Computed values

Within PBE0-D3(BJ)//ωB97X-D3(BJ), the reactant complex of the gas-phase abstraction Ru(chd)(CO)3 + H → Ru(cyclo[CH2CHCHCHCHCH])(CO)3 + H2 (doublet; chd: 1,3-cyclohexadiene) (remark: not checked against measurements) is found to have an enthalpy at 298 K relative to the separated reactants of -87.2 kJ/mol. Within ωB97M-V//ωB97X-D3(BJ), the reactant complex of the gas-phase oxidative addition Rh(C2H4)Cp + HCl → RhH(C2H4)CpCl (singlet) (remark: not checked against measurements) is found to have an enthalpy at 298 K relative to the separated reactants of -48.3 kJ/mol. an intermediate of the gas-phase ligand exchange BCl3 + Al(N(CH3)2)3 → BCl2N(CH3)2 + Al(N(CH3)2)2Cl (singlet, with both the old and the new bonds) was studied in PW6B95-D3(BJ)//ωB97X-D3(BJ) (remark: not checked against measurements), where its enthalpy at 298 K relative to the separated reactants equals -167.2 kJ/mol. Within r2SCAN-D4//ωB97X-D3(BJ), the reactant complex of the gas-phase ligand exchange Ir(EtCp)(cod) + Al(CH3)3 → Ir(CH3)(cod) + Al(EtCp)(CH3)2 (singlet; cod: 1,5-cyclooctadiene) (remark: not checked against measurements) is found to have an enthalpy at 298 K relative to the separated reactants of -34.2 kJ/mol. the reactant adduct of the vapor-phase abstraction step IrH(CO)4 + CH3 → Ir(CO)4 + CH4 (doublet) was studied in r2SCAN-D4//ωB97X-D3(BJ) (remark: not checked against measurements; strong spin-orbit coupling is left out), where its enthalpy at 298 K relative to the separated reactants equals -0.7 kJ/mol. Within PBE0-D3(BJ)//ωB97X-D3(BJ), the reactant adduct of the vapor-phase abstraction step IrCl3 + SiH3 → IrCl2 + SiH3Cl (quartet) (remark: not checked against measurements; strong spin-orbit coupling is left out) is found to have an enthalpy at 298 K relative to the separated reactants of -208.9 kJ/mol. Within ωB97M-V//ωB97X-D3(BJ), an intermediate of the gas-phase reaction MoOF4 + Si(NH2)3 → MoF4 + Si(O)(NH2)3 (doublet, with both the old and the new bonds; second reactant: a molecular model of a K centre, which is a threefold Si with an unpaired electron; surface modeled: silicon nitride) (remark: not checked against measurements) is found to have an enthalpy at 298 K relative to the separated reactants of -320.5 kJ/mol. the reactant complex of the gas-phase abstraction Ru(C2H5)Cp(CO)2 + OH → Ru(CH3CH)Cp(CO)2 + H2O (doublet) was studied in r2SCAN-D4//ωB97X-D3(BJ) (remark: not checked against measurements), where its enthalpy at 298 K relative to the separated reactants equals -17.0 kJ/mol. Within r2SCAN-D4//ωB97X-D3(BJ), the reactant complex of the gas-phase reaction Hf(N(CH3)2)3Cp + SiH3OH → Hf(N(CH3)2)2(OSiH3)Cp + HN(CH3)2 (singlet; second reactant: a molecular model of a lone silanol, in its smallest model; surface modeled: silica) (remark: not checked against measurements) is found to have an enthalpy at 298 K relative to the separated reactants of -51.2 kJ/mol. the product complex of the gas-phase oxygen transfer RhCl(CO) + N2O → RhOCl(CO) + N2 (triplet) was studied in r2SCAN-D4//ωB97X-D3(BJ) (remark: not checked against measurements), where its enthalpy at 298 K relative to the separated reactants equals -188.0 kJ/mol. the reactant complex of the gas-phase protolysis Rh(acac)(cod) + CH3OH → Rh(CH3O)(cod) + Hacac (singlet; Hacac: acetylacetone (enol), acac: acetylacetonate, cod: 1,5-cyclooctadiene) was studied in r2SCAN-D4//ωB97X-D3(BJ) (remark: not checked against measurements), where its enthalpy at 298 K relative to the separated reactants equals -27.9 kJ/mol. an intermediate of the gas-phase ligand exchange RhCp(CO)2 + Al(CH3)3 → Rh(CH3)(CO)2 + Al(CH3)2Cp (singlet, with both the old and the new bonds, off the path) was studied in r2SCAN-D4//ωB97X-D3(BJ) (remark: not checked against measurements), where its enthalpy at 298 K relative to the separated reactants equals 11.9 kJ/mol.